Calculated properties

crystal	method	remark	result
single Rh adatom on Rh(111) at an N coverage of 0.25 ML	transition-state theory on r2SCAN+rVV10	not checked against measurements; the slab's magnetism may be an artefact; the added element's arrangement is assumed; the prefactor is assumed, and may be tenfold off	adatom hop rate per path along the easy diffusion direction at 25 °C 0.47 s⁻¹; adatom hop rate per path along the easy diffusion direction at 100 °C 260 s⁻¹; adatom hop rate per path along the easy diffusion direction at 250 °C 360000 s⁻¹; adatom hop rate per path along the easy diffusion direction at 400 °C 2.2e+07 s⁻¹
isolated Sb adatom on Pd(111)	transition-state theory on RPBE with PBEsol's prefactor	the same calculation in r2SCAN+rVV10 missed its lab check on barriers; the slab's magnetism may be an artefact	adatom hop rate per path along the easy diffusion direction at 25 °C 2.1e+10 s⁻¹; adatom hop rate per path along the easy diffusion direction at 100 °C 5.3e+10 s⁻¹
isolated Pt adatom on W(100)	transition-state theory on r2SCAN+rVV10	this method missed its lab check on barriers; a lower route may have been missed; the slab's magnetism may be an artefact	adatom hop rate per path along the easy diffusion direction at 25 °C 0.0089 s⁻¹; adatom hop rate per path along the easy diffusion direction at 100 °C 6.5 s⁻¹; adatom hop rate per path along the easy diffusion direction at 250 °C 12000 s⁻¹; adatom hop rate per path along the easy diffusion direction at 400 °C 760000 s⁻¹
isolated Pd adatom on Au(111)	transition-state theory on r2SCAN+rVV10	this method missed its lab check on barriers	adatom hop rate per path along the easy diffusion direction at 25 °C 1.7e+10 s⁻¹; adatom hop rate per path along the easy diffusion direction at 100 °C 4.5e+10 s⁻¹
isolated Mn adatom on Cu(111) under 3% biaxial tensile strain	transition-state theory on RPBE with r2SCAN+rVV10's prefactor	not checked against measurements; only a scale, as the barrier is under 3 kT	adatom hop rate per path along the easy diffusion direction at 25 °C 5.4e+11 s⁻¹; adatom hop rate per path along the easy diffusion direction at 100 °C 6.7e+11 s⁻¹; adatom hop rate per path along the easy diffusion direction at 250 °C 8.6e+11 s⁻¹; adatom hop rate per path along the easy diffusion direction at 400 °C 9.9e+11 s⁻¹
a single C adatom on Ag(100)	transition-state theory on PBEsol	the same calculation in r2SCAN+rVV10 missed its lab check on barriers; the saddle lies beneath the surface; the prefactor is assumed, and may be tenfold off	adatom hop rate per path along the easy diffusion direction at 25 °C 8.7e-05 s⁻¹; adatom hop rate per path along the easy diffusion direction at 100 °C 0.27 s⁻¹; adatom hop rate per path along the easy diffusion direction at 250 °C 2700 s⁻¹; adatom hop rate per path along the easy diffusion direction at 400 °C 480000 s⁻¹
a single Cr adatom on Ta(110)	transition-state theory on r2SCAN+rVV10	this method missed its lab check on barriers	adatom hop rate per path along the easy diffusion direction at 25 °C 7.5e+07 s⁻¹; adatom hop rate per path along the easy diffusion direction at 100 °C 5.7e+08 s⁻¹; adatom hop rate per path along the easy diffusion direction at 250 °C 5.8e+09 s⁻¹; adatom hop rate per path along the easy diffusion direction at 400 °C 2.1e+10 s⁻¹
S adatom on bare GaN(10-10)	transition-state theory on HSE06//r2SCAN+rVV10 with r2SCAN+rVV10's prefactor	the same calculation in r2SCAN+rVV10 missed its lab check on barriers; assumes that the spin changes freely along the path	adatom hop rate per path along the easy diffusion direction at 25 °C 3.7e-13 s⁻¹; adatom hop rate per path along the easy diffusion direction at 100 °C 5.3e-08 s⁻¹; adatom hop rate per path along the easy diffusion direction at 250 °C 0.041 s⁻¹; adatom hop rate per path along the easy diffusion direction at 400 °C 75 s⁻¹
single chromium adatom on the (111) surface of TiN with a full monolayer of oxygen where the next nitrogen layer would be	transition-state theory on RPBE with r2SCAN+rVV10's prefactor	the same calculation in r2SCAN+rVV10 missed its lab check on barriers; an idealized termination; only a scale, as the barrier is under 3 kT	adatom hop rate per path along the easy diffusion direction at 400 °C 1.8e+11 s⁻¹
S adatom on bare ZrN(100)	transition-state theory on r2SCAN+rVV10	this method missed its lab check on barriers; the program warned about an electronic state	adatom hop rate per path along the easy diffusion direction at 25 °C 9.2e+08 s⁻¹; adatom hop rate per path along the easy diffusion direction at 100 °C 5.4e+09 s⁻¹; adatom hop rate per path along the easy diffusion direction at 250 °C 4e+10 s⁻¹; adatom hop rate per path along the easy diffusion direction at 400 °C 1.2e+11 s⁻¹
isolated H adatom on Zn(0001)	transition-state theory on RPBE with r2SCAN+rVV10's prefactor	the same calculation in r2SCAN+rVV10 missed its lab check on barriers	adatom hop rate per path along the easy diffusion direction at 25 °C 5.7e+10 s⁻¹; adatom hop rate per path along the easy diffusion direction at 100 °C 1.5e+11 s⁻¹; adatom hop rate per path along the easy diffusion direction at 250 °C 4.6e+11 s⁻¹
isolated F adatom on Al(100)	transition-state theory on PBEsol with r2SCAN+rVV10's prefactor	the same calculation in r2SCAN+rVV10 missed its lab check on barriers	adatom hop rate per path along the easy diffusion direction at 25 °C 2.3e+09 s⁻¹; adatom hop rate per path along the easy diffusion direction at 100 °C 1.2e+10 s⁻¹; adatom hop rate per path along the easy diffusion direction at 250 °C 8.2e+10 s⁻¹; adatom hop rate per path along the easy diffusion direction at 400 °C 2.3e+11 s⁻¹
isolated Ga atom on 2×1-reconstructed Si(100) with each dimer atom capped by one H	transition-state theory on HSE06//r2SCAN+rVV10 with r2SCAN+rVV10's prefactor	the same calculation in r2SCAN+rVV10 missed its lab check on barriers; only a scale, as the barrier is under 3 kT	adatom hop rate per path along the easy diffusion direction at 250 °C 1.6e+11 s⁻¹; adatom hop rate per path along the easy diffusion direction at 400 °C 2.7e+11 s⁻¹
a single Rh adatom on monolayer 1T-PtSe2	transition-state theory on r2SCAN+rVV10	this method missed its lab check on barriers	adatom hop rate per path along the easy diffusion direction at 25 °C 2400 s⁻¹; adatom hop rate per path along the easy diffusion direction at 100 °C 180000 s⁻¹; adatom hop rate per path along the easy diffusion direction at 250 °C 2.3e+07 s⁻¹; adatom hop rate per path along the easy diffusion direction at 400 °C 3.5e+08 s⁻¹
a single Al adatom on Zr(0001)	transition-state theory on PBEsol	the same calculation in r2SCAN+rVV10 missed its lab check on barriers; only a scale, as the barrier is under 3 kT	adatom hop rate per path along the easy diffusion direction at 250 °C 4.5e+11 s⁻¹; adatom hop rate per path along the easy diffusion direction at 400 °C 7.3e+11 s⁻¹
a single Zn adatom on Ir(111)	transition-state theory on PBEsol with r2SCAN+rVV10's prefactor	the same calculation in r2SCAN+rVV10 missed its lab check on barriers	adatom hop rate per path along the easy diffusion direction at 25 °C 1e+10 s⁻¹; adatom hop rate per path along the easy diffusion direction at 100 °C 3.1e+10 s⁻¹; adatom hop rate per path along the easy diffusion direction at 250 °C 1e+11 s⁻¹
one aluminum atom adsorbed on a 1T-phase SnS2 monolayer	transition-state theory on HSE06//r2SCAN+rVV10 with r2SCAN+rVV10's prefactor	the same calculation in r2SCAN+rVV10 missed its lab check on barriers; the program warned about an electronic state; may depend on the cell and k-mesh	adatom hop rate per path along the easy diffusion direction at 25 °C 2.6e-13 s⁻¹; adatom hop rate per path along the easy diffusion direction at 100 °C 4.4e-08 s⁻¹; adatom hop rate per path along the easy diffusion direction at 250 °C 0.041 s⁻¹; adatom hop rate per path along the easy diffusion direction at 400 °C 83 s⁻¹
single manganese adatom on ruthenium (0001) subjected to 1.5% in-plane biaxial compression	transition-state theory on r2SCAN+rVV10	not checked against measurements	adatom hop rate per path along the easy diffusion direction at 25 °C 1.1e+10 s⁻¹; adatom hop rate per path along the easy diffusion direction at 100 °C 3.3e+10 s⁻¹
lone W adatom on the Pt-alloyed Mo(110) surface, with Pt in 25% of top-layer sites	transition-state theory on RPBE with r2SCAN+rVV10's prefactor	not checked against measurements; the added element's arrangement is assumed	adatom hop rate per path along the easy diffusion direction at 25 °C 2.5e-08 s⁻¹; adatom hop rate per path along the easy diffusion direction at 100 °C 0.00025 s⁻¹; adatom hop rate per path along the easy diffusion direction at 250 °C 9.3 s⁻¹; adatom hop rate per path along the easy diffusion direction at 400 °C 3200 s⁻¹